Simulation summary

Compound & Symmetry & System & Method & Remark & Result \\
\hline
the reaction C2H2* → CHC* + H* on Al/Co-terminated CoAl(110) & - & - & harmonic transition-state theory on r2SCAN+rVV10//rev-vdW-DF2 & the same calculation in rev-vdW-DF2 missed its lab check on barriers; the slab's lower magnetic state isn't used & log10 k$_{f}$(200 °C) in s⁻¹ 1.9; log10 k$_{f}$(300 °C) in s⁻¹ 4.0; log10 k$_{f}$(400 °C) in s⁻¹ 5.5; log10 of the backward rate constant in site⁻¹ s⁻¹ at 300 °C and unit coverages 5.2; log10 of the reactive sticking probability at 300 °C 0.0 \\
surface-chlorinated monoclinic HfO$_{2}$($\bar{1}$11) (Cl coverage: 9.2 atoms/nm²) & - & reaction Hf* + Cl* + C2H6(g) → Hf(C2H5)* + HCl(g) at a top Hf atom (originally bonded to 4 O and 3 Cl), 1.31 nm² slab cell & rev-vdW-DF2//r2SCAN+rVV10 & not checked against measurements; includes the strain of a crowded layer; may include a rearrangement of the surface & ΔE$_{rxn}$ for the ligand-uptake step 1.59 eV \\
amorphous Al$_{2}$O$_{3}$ network & - & reaction Al-O + H2 → Al-H + H-O of one molecule with one Al-O bond, one bond chosen as representative, 1.78 Å long, coordination 5 O at the attacked Al and 3 Al at the leaving O, angles to the bond at that O 129° and 136° & transition-state theory on r2SCAN+rVV10 & not checked against measurements; a learned potential made the glass; other bonds change too; the search is unsure in glasses with a metal; rough, as the saddle's unstable mode wasn't resolved; the attacked bond doesn't fully break; a higher saddle may lie on the way; no tunnelling or back reaction & log10(k/s⁻¹) at 400 °C, with the molecule already next to the bond -8.4; reaction rate per bond at 400 °C in equilibrium with a gas reservoir at 1 bar (log10 of the value in s⁻¹) -16.9; log10(k/s⁻¹) at 900 °C, with the molecule already next to the bond 0.2; reaction rate per bond at 900 °C in equilibrium with a gas reservoir at 1 bar (log10 of the value in s⁻¹) -7.1 \\
wurtzite AlN with Mg on 16.7% of the cation sites and Ta on 8.33% of the cation sites & - & (0001) film at +3% biaxial strain, one quasi-random Al36Mg8Ta4N48 cell, uniform polarization reversal through the layered hexagonal structure & DFT (LDA) & the same calculation in r2SCAN+rVV10 missed its lab check; real films switch at far lower fields & ideal coercive field from the steepest point of the switching energy profile, forward 11.7 MV/cm; intrinsic coercive field from the maximum slope of the switching path, backward 10.3 MV/cm \\
reaction Ru(CO)$_{4}$(PF$_{3}$)(g) + e⁻ → Ru(CO)$_{4}$(g) + PF$_{3}$⁺(g) + 2e⁻ & - & - & PBE0-D3(BJ)//ωB97X-D3(BJ) & not checked against measurements & thermochemical threshold at 0 K 12.69 eV \\
Mo(110) (clean surface) & - & full inhibitor layer of phenylphosphonic acid (bound by PhPO3H2 → PC6H6O3* + ½ H2), 1.54 nm² slab cell, inhibitor loading 2.0 molecules/nm² & r2SCAN+rVV10 & - & widest pinhole diameter upon removal of the most weakly adsorbed molecule 6.9 Å; van der Waals surface coverage 0.89; maximum opening diameter 1.1 Å; average height of each molecule's highest atom above the surface 4.6 Å \\
Si–O bond cleavage in Si(OH)$_{2}$F-OSi(OH)$_{3}$ (a cluster model of SiO$_{2}$) by H$_{3}$PO$_{4}$ in aqueous solution & - & 1 M etchant, 3 more waters treated explicitly, associative channel & LC-ωPBE-D3(BJ)/SMD//B3LYP-D4 & this method missed its lab check & maximum Gibbs energy rise from the reactants or any minimum to a later transition state at 25 °C 55.7 kJ mol⁻¹; common logarithm of the transition-state theory (TST) rate per bond per second in 1 molar etchant at 25 °C 3.0 \\
monoclinic Hf$_{0.5}$Zr$_{0.5}$O$_{2}$, space group P21/c, doped with iron (6.25% of cation sites) and containing 1.56% compensating oxygen vacancies & - & fully relaxed, single Hf$_{15}$Zr$_{15}$Fe$_{2}$O$_{63}$ SQS & r2SCAN+rVV10 & - & effective coordination number of iron 5.4; average bond length l$_{av}$ of Fe 2.038 Å; effective coordination number of hafnium 6.7; average bond length l$_{av}$ of Hf 2.125 Å; effective coordination number of zirconium 6.6; average bond length l$_{av}$ of Zr 2.133 Å \\
non-crystalline In-Zn oxide of metal composition In:Zn = 1:1 & - & In atom (bonded to 5 O at 2.07 to 2.29 Å), defect-free, melt-quenched sample 4 & DFT-r2SCAN & such values missed their lab check, which had only other elements; a learned potential made the glass & QCC C_Q for In-115 -188 MHz; electric-field-gradient (EFG) asymmetry η 0.57 \\
wet-etch step in which aqueous HF$_{2}$⁻ breaks the Ge-H bond of SiGe (modeled as the cluster GeH(SiH$_{3}$)$_{2}$-H) & - & 3 additional explicit water molecules, 1 M etchant, direct pathway without adduct formation & ωB97M-V/C-PCM//B3LYP-D4 & this method missed its lab check; the change with temperature is unreliable; ωB97M-V's barriers for Ge and SiGe are far above those from measured etch rates & common logarithm of the transition-state theory (TST) rate per bond per second in 1 molar etchant at 80 °C -9.2 \\
theta-phase CuAl$_{2}$, (101)[010] symmetric tilt GB, Ni on Cu site & - & one solute per 0.92 nm² of boundary area & DFT-r2SCAN & not checked against measurements; a lower structure of the clean boundary exists & Rice-Wang ΔW$_{sep}$ per solute, most favorable free-surface site on either side of the fracture (< 0 embrittling) 0.12 eV; change in work of separation per unit area (solute at its most stable site on either fracture surface) 0.02 J m-2; surface binding energy of the solute with respect to a substitutional site in bulk CuAl$_{2}$, most stable site on either fracture surface, negative for binding 0.01 eV \\
tetragonal-phase (P4mm) BaTiO$_{3}$(001) with RuO$_{2}$-terminated SrRuO$_{3}$(001) top and bottom contacts shorted together & - & 17 cation planes thick, ending in BaO, cubic perovskite SrRuO3 strained to fit the film, abrupt single-domain model, with Sr in place of all the outermost cations at its top interface, polarized away from the top interface, planes counted from the interface that the polarization points away from & r2SCAN+rVV10 & not checked against measurements & out-of-plane polar cation–anion displacement δ$_{z}$ in cation plane 1 0.06 Å; out-of-plane polar cation–anion displacement δ$_{z}$ in cation plane 2 0.09 Å; out-of-plane polar cation–anion displacement δ$_{z}$ in cation plane 3 0.07 Å; out-of-plane polar cation–anion displacement δ$_{z}$ in cation plane 4 0.08 Å; out-of-plane polar cation–anion displacement δ$_{z}$ in cation plane 5 0.06 Å; out-of-plane polar cation–anion displacement δ$_{z}$ in cation plane 6 0.08 Å \\
polar o-HfO$_{2}$ with 6.25% of the cations replaced by La and 1.56% of the O sites left vacant as compensation & - & zero stress, single Hf$_{30}$La$_{2}$O$_{63}$ SQS, single domain, axis 1 ∥ long axis, axis 3 ∥ P (fluorite reference) & DFT-r2SCAN & not checked against measurements & piezoelectric coefficient e$_{33}$ -1.35 C/m2; piezoelectric coefficient e$_{31}$ -1.92 C/m2; piezoelectric coefficient e$_{32}$ -1.55 C/m2; piezoelectric coefficient e$_{15}$ -0.39 C/m2; piezoelectric coefficient e$_{24}$ 0.55 C/m2 \\
the gas-phase reaction Si(CH3)3(OC(CF3)(CHC(CF3)(O))) → Si(CH3)3(OH) + CF3CCC(CF3)O & - & - & transition-state theory on CCSD(T)//PBE0-D3(BJ) with Lindemann falloff & the same calculation in ωB97M-V missed its lab check on main-group rates & log10 of the first-order rate constant in s⁻¹ at 300 °C under 100 Pa of N$_{2}$ -15.1 \\
WSi$_{2}$ & I4/mmm, #139 & randomly distributed Ge_Si substitutional defects, concentration 9% on the silicon sublattice, 5.8 per 100 sites overall & LDA on PBEsol geometries & - & Fermi-level DOS per atom 0.098 states/(eV atom) \\
HCl on O-precovered Ru(0001) (quarter monolayer, hcp hollows, 2×2 periodicity) & - & adsorbed as the whole molecule, 0.99 per square nanometre & r2SCAN+rVV10 & at best metastable, as a reacted form is lower in r2SCAN+rVV10 & Bader charge on the adsorbate (net, positive for electron loss) 0.06 e; ΔΦ$_{ads}$ -0.33 eV \\
InAl$_{7}$N$_{8}$ & Cm, #8 & Ni$_{i}$ center, ordered compound, μ$_{i}$ set to the pure elements & rev-vdW-DF2 with HSE06 band edges & a lower state may be missing; not checked against measurements & ΔH$_{f}$ (E$_{F}$ = E$_{VBM}$ + E$_{g}$/2) 4.35 eV; thermodynamically stable charge state at E$_{F}$ = E$_{VBM}$ + E$_{g}$/2 0.00 e \\
bare monoclinic WO$_{3}$(001) substrate & - & ordered monolayer of the phosphonic acid C12H27O3P (R-PO(OH)2 → RPO3H* + H*, R = dodecyl, H* on a surface anion), 1.84 molecules per square nanometre, with 1 in the computational cell & optB88-vdW on rev-vdW-DF2 geometries & this kind of calculation missed its lab check; such changes were mostly too negative; protons moved, so the layer isn't quite the equation's product & ΔΦ (vacuum level shift, no band bending) -1.12 eV \\
non-crystalline Ga-Zn oxide of metal composition Ga:Zn = 5:1 & - & O vacancy (charge +1; the missing O was bonded to 1 Ga and 2 Zn; nearest metals Ga at 1.9 Å, Zn at 2.3 Å, Zn at 2.5 Å, Ga at 3.3 Å and Ga at 3.5 Å) & LAK on r2SCAN geometries & not checked against measurements; a learned potential made the glass; this form is never the stable one in HSE06 & RMS field spread σ$_{B}$ of the whole In, Ga and H EPR hyperfine pattern about its center of gravity 99.7 mT; second-moment width √M$_{2}$ of the full In, Ga and H ESR hyperfine envelope omitting the nucleus with the largest share of M$_{2}$ 3.7 mT; normalized participation ratio of the spin density (~170-atom cell) 0.028 \\
MoSi$_{2}$ & I4/mmm, #139 & (110) stacking fault, R = 1/4[1$\bar{1}$1] & LDA on r2SCAN geometries & the same calculation in r2SCAN missed its lab check & fault energy per unit area 293 mJ/m² \\
gaseous BCl2Br & - & name: bromodichloroborane & ωB97M-V without VV10//ωB97X-D3(BJ) & - & dipole moment μ 0.02 D; static isotropic electronic polarizability α$_{iso}$ 9.39 Å3 \\
breakup of surface-bound Si$_{2}$H$_{6}$ into surface-bound SiH$_{3}$SiH$_{2}$ and H fragments on (021)-oriented, Si-terminated C49 TiSi$_{2}$ (crystal axes chosen so that a < c < b) & - & - & optB88-vdW//rev-vdW-DF2 & not checked against measurements & reaction energy at infinite separation of the adsorbed species -1.03 eV \\
alpha-quartz SiO2 & P3221 & B on Si's site next to interstitial Cu, charge +1, spin 1/2, about C1 symmetry, nucleus: O with 2 Si at 1.65 to 1.66 Å, 2.44 Å from the atom with the most spin & DFT-HSE06 & - & p-orbital spin population in the atom's PAW sphere 0.027 electrons \\
amorphous form of InGaZnO$_{4}$ & - & O atom (bonded to 1 Ga and 2 Zn; 2.76 Å from the defect) at interstitial H (charge -1; as a hydroxyl; nearest metals Zn at 2.5 Å, Ga at 2.7 Å, Zn at 2.7 Å, In at 2.8 Å and Zn at 2.8 Å) & DFT-r2SCAN & not checked against measurements; a learned potential made the glass; metals trap two of the electrons, and in HSE06 such forms are almost never as stable as charge +1; includes a lasting rearrangement of the glass; without the cell's charged background, about 0.2 eV higher per unit of positive charge; with the core hole its sign may differ & initial-state O 1s core-level binding energy shift relative to the O average in the defect-free film -0.29 eV; initial-state O 1s core-level binding energy shift relative to the same atom in the defect-free structure 0.18 eV \\
(100) face of cubic TaN carrying 5.2 adsorbed chlorine atoms per nm², with no adsorbates beforehand & - & reaction 1/2 Cl2(g) → Cl(surface), 0.77 nm² slab cell & r2SCAN+rVV10 & not checked against measurements; r2SCAN+rVV10's magnetism here may be an artefact; the starting surface has a lower form & cumulative average reaction energy up to this coverage, starting from zero -3.01 eV; mean reaction energy between 2.6 nm⁻² and this coverage -2.94 eV \\
gas-phase ion-pair dissociation e⁻ + MgFCl → MgCl⁺ + F⁻ + e⁻ & - & - & ωB97M-V//ωB97X-D3(BJ) & not checked against measurements & thermochemical threshold at 0 K 10.28 eV \\
bare Co(0001) slab & - & surface Co atom (bonded to H and 9 Co; level with the adsorbate-free surface's top heavy atom; one of 4 alike) beside reacted SiH2Cl2 (split into Cl2Si (on Co) and 2 × H (on Co)), coverage = 1.19/nm2 & RPBE ΔSCF on r2SCAN+rVV10 geometries & its lab check passed, but had no case like this; other products may be lower; about the mean of a spin-split line & Co 2p3/2 BE shift from the substrate signal -0.13 eV \\
aqueous cleavage of the Si-O bond of Si(OPO(OH)2)(OSiH3)2-OSiH3 (a cluster model of SiO2) by water (helped by H3PO4) & - & 1 M etchant, 3 more waters treated explicitly, associative channel & LC-ωPBE-D3(BJ)/SMD//B3LYP-D4 & this method missed its lab check; the change with temperature is unreliable & common logarithm of the transition-state theory (TST) rate per bond per second in 1 molar etchant at 80 °C 5.5; common logarithm of the transition-state theory (TST) rate per bond per second in 1 molar etchant at 160 °C 4.7 \\
rutile TiO2 with 1 Si for Ti in 8 formula units & - & (101) film clamped to the lattice of IrO2, space group P-1 & DFT-PBEsol & not checked against measurements & total-energy difference (strained minus stress-free cell) 4.4 meV per formula unit; mean of the two in-plane principal stresses (tension taken as positive) -0.4 GPa; in-plane misfit strain from the basal lattice constant (tensile positive) -1.72 %; ε$_{in}$-plane imposed through lattice constant c (tensile strain positive) 8.28 % \\
bare cobalt(0001) versus amorphous SiO$_{2}$, OH coverage 4.1 nm⁻² & - & initial uptake of trimethylaluminium with no inhibitor, p$_{precursor}$ = 10 Pa & transition-state theory on rev-vdW-DF2//r2SCAN+rVV10 (no better than guessing on published processes) & this method missed its lab check on sticking probabilities; first steps on ideal surfaces, not a film's selectivity; one patch of a glass that a learned potential made; the slab has a lower form; this approach missed its lab check on selectivity; uptake on Co(0001) may be too high & log10 of the uptake rate ratio of Co(0001) to SiO$_{2}$ at 150 °C 0.0 \\
gaseous silicon tetrachloride (SiCl4) & - & Cl atom (bonded to Si; one of 4 alike), isolated molecule & HSE06 ΔSCF on r2SCAN+rVV10 geometries & - & Cl 2p3/2 core-electron binding energy (CEBE) relative to vacuum after calibration to a single measured line 206.72 eV; chemical shift ΔE$_{b}$ of the chlorine 2p3/2 binding energy relative to chlorine bonded to hydrogen in HCl vapour -0.67 eV \\
adlayer of chd on Ru/Si-terminated CsCl-type RuSi(110) & - & 0.97 nm² cell, chd: 1,3-cyclohexadiene & rev-vdW-DF2 & a forced packing, past saturation & Φ at 4.1 adsorbates per nm² 3.73 eV; adsorbate Bader charge, averaged over the adlayer, at 4.1 adsorbates/nm² -0.48 e \\